{"formula": "CuO", "sg": "P42/mmc", "case": "(101) surface, 5.1 Å film", "xc": "DFT-PBE", "average nearest-neighbor distance [Å]": 1.859, "separation of the film's two opposite outermost atomic planes [Å]": 3.597, "shortest interatomic distance [Å]": 1.834}
{"formula": "zinc-blende GaAs", "sg": "F-43m, No. 216", "case": "(110) surface, 6.0 Å thick", "xc": "DFT-PBEsol", "average nearest-neighbor distance [Å]": 2.457, "separation of the film's two opposite outermost atomic planes [Å]": 4.502, "shortest interatomic distance [Å]": 2.444}
{"formula": "C54 TiSi2", "sg": "Fddd", "case": "(001) surface, 4.3 Å film", "xc": "DFT-PBE", "average nearest-neighbor distance [Å]": 2.486, "separation of the film's two opposite outermost atomic planes [Å]": 2.229, "shortest interatomic distance [Å]": 2.452}
{"formula": "orthorhombic GeSe", "case": "freestanding sheet, 3 layers thick", "xc": "rev-vdW-DF2", "average nearest-neighbor distance [Å]": 2.565, "distance between the outermost atomic planes [Å]": 13.69, "mean interlayer distance [Å]": 5.549}
{"formula": "211 MAX phase V2AlC", "case": "(10-10) surface, 10.1 Å thick", "xc": "DFT-PBE", "average nearest-neighbor distance [Å]": 2.173, "separation of the film's two opposite outermost atomic planes [Å]": 9.121, "shortest interatomic distance [Å]": 1.958}
{"formula": "KBrF6", "sg": "R-3, No. 148", "case": "(11-20) surface, 7.6 Å thick", "xc": "DFT-PBEsol", "average nearest-neighbor distance [Å]": 1.985, "separation of the film's two opposite outermost atomic planes [Å]": 6.927, "shortest interatomic distance [Å]": 1.835}
{"formula": "1T-PtSe2", "sg": "P-3m1", "case": "sheet, 1 layer", "xc": "rVV10", "average nearest-neighbor distance [Å]": 2.563, "distance between the outermost atomic planes [Å]": 2.707, "cell length a [Å]": 3.770}
{"formula": "3R-MoTe2", "case": "freestanding sheet, 2 layers thick", "xc": "rev-vdW-DF2", "average nearest-neighbor distance [Å]": 2.737, "distance between the outermost atomic planes [Å]": 10.71, "mean interlayer distance [Å]": 7.079}
{"formula": "PdNiSi2", "sg": "P21", "case": "(100) surface, 4.5 Å film", "xc": "DFT-PBE", "average nearest-neighbor distance [Å]": 2.404, "separation of the film's two opposite outermost atomic planes [Å]": 2.636, "shortest interatomic distance [Å]": 2.351}
{"formula": "wurtzite CdO", "case": "(11-20) surface, 5.5 Å thick", "xc": "DFT-PBEsol", "average nearest-neighbor distance [Å]": 2.129, "separation of the film's two opposite outermost atomic planes [Å]": 3.687, "shortest interatomic distance [Å]": 2.102}
{"formula": "Hf2Au", "case": "(001) thin film, approx. thickness 12 Å, Zr instead of the outermost Hf", "xc": "DFT-PBEsol", "average nearest-neighbor distance [Å]": 2.913, "distance between the outermost atomic planes [Å]": 9.408, "distance from a substituent to the closest unsubstituted atom of the slab [Å]": 2.957}
{"formula": "PtSSe", "sg": "P21/m, No. 11", "case": "freestanding sheet, 1-layer", "xc": "PBE+D3(BJ)", "average nearest-neighbor distance [Å]": 2.432, "distance between the outermost atomic planes [Å]": 2.671, "cell length a [Å]": 3.617, "cell length b [Å]": 6.270}
{"formula": "MgZr", "sg": "R-3m, No. 166", "case": "(11-20) surface, 10.6 Å thick", "xc": "DFT (r2SCAN)", "average nearest-neighbor distance [Å]": 2.985, "separation of the film's two opposite outermost atomic planes [Å]": 9.223, "shortest interatomic distance [Å]": 2.893}
{"formula": "WMo3SSe7", "sg": "Cm, No. 8", "case": "freestanding sheet, 2 layers thick", "xc": "r²SCAN+D3(BJ)", "average nearest-neighbor distance [Å]": 2.494, "distance between the outermost atomic planes [Å]": 9.898, "mean interlayer distance [Å]": 6.500}
{"formula": "CdHgTe2", "sg": "R3m, No. 160", "case": "(11-20) surface, 9.2 Å thick", "xc": "DFT-PBEsol", "average nearest-neighbor distance [Å]": 2.767, "separation of the film's two opposite outermost atomic planes [Å]": 7.442, "shortest interatomic distance [Å]": 2.759}
{"formula": "PrFe2GaSb", "sg": "I4mm, No. 107", "case": "(100) surface, 8.2 Å thick", "xc": "DFT (LDA)", "remark": "doubtful", "average nearest-neighbor distance [Å]": 2.416, "separation of the film's two opposite outermost atomic planes [Å]": 7.686, "shortest interatomic distance [Å]": 2.297}
{"formula": "GeSiO4", "sg": "Cmmm", "case": "(100) surface, 6.1 Å film", "xc": "DFT (r2SCAN)", "average nearest-neighbor distance [Å]": 1.738, "separation of the film's two opposite outermost atomic planes [Å]": 5.787, "shortest interatomic distance [Å]": 1.657}
{"formula": "HfMoN2", "sg": "P-6m2, No. 187", "case": "(11-20) surface, 4.4 Å thick", "xc": "DFT-PBEsol", "average nearest-neighbor distance [Å]": 2.083, "separation of the film's two opposite outermost atomic planes [Å]": 2.950, "shortest interatomic distance [Å]": 2.019}
{"formula": "SrCa", "sg": "P4/mmm, No. 123", "case": "(101) surface, 13.4 Å thick", "xc": "DFT-PBE", "average nearest-neighbor distance [Å]": 3.975, "separation of the film's two opposite outermost atomic planes [Å]": 9.954, "shortest interatomic distance [Å]": 3.925}
{"formula": "CdS", "case": "(110) thin film, approx. thickness 10 Å, Se instead of the outermost S", "xc": "DFT-PBEsol", "average nearest-neighbor distance [Å]": 2.510, "distance between the outermost atomic planes [Å]": 8.925, "distance from a substituent to the closest unsubstituted atom of the slab [Å]": 2.555}
{"formula": "CrGeTe2", "sg": "Pnnm, No. 58", "case": "(100) surface, 10.2 Å thick", "xc": "DFT-PBE", "average nearest-neighbor distance [Å]": 2.782, "separation of the film's two opposite outermost atomic planes [Å]": 9.632, "shortest interatomic distance [Å]": 2.719}
{"formula": "wurtzite MgO", "case": "(10-10) surface, 8.6 Å thick", "xc": "DFT-PBEsol", "average nearest-neighbor distance [Å]": 1.921, "separation of the film's two opposite outermost atomic planes [Å]": 6.535, "shortest interatomic distance [Å]": 1.887}
{"formula": "Sb4Se3Te3", "sg": "Cm", "case": "sheet, 2 layers", "xc": "PBE+D3(BJ)", "average nearest-neighbor distance [Å]": 2.883, "distance between the outermost atomic planes [Å]": 17.10, "mean interlayer distance [Å]": 9.750}
{"formula": "CoB", "sg": "Pnma, No. 62", "case": "(100) surface, 7.6 Å thick", "xc": "DFT-PBEsol", "average nearest-neighbor distance [Å]": 1.924, "separation of the film's two opposite outermost atomic planes [Å]": 6.578, "shortest interatomic distance [Å]": 1.808}